| Formula | Space group | Case | Functional | Relative volume change at 0.8% compressive strain [%] | Relative volume change at 2% compressive strain [%] | Relative volume change at 4% compressive strain [%] | Relative volume change at 6% compressive strain [%] | Relative volume change at 8% compressive strain [%] | Relative volume change at 10% compressive strain [%] |
|---|---|---|---|---|---|---|---|---|---|
| TiAl | P4/mmm | L1₀, uniaxial compressive stress along [110], all other stress components zero | r2SCAN | -0.4 | -0.9 | -2.0 | -3.0 | -4.1 | -5.2 |